Calculated properties

compound & symmetry & system & method & E$_{vac}$ − E$_{CBM}$ [eV] \\
\hline
CdZnS$_2$(11$\bar{2}$0) surface & #156 & 5.9 Å film & PBE+D3(BJ) & 3.73 \\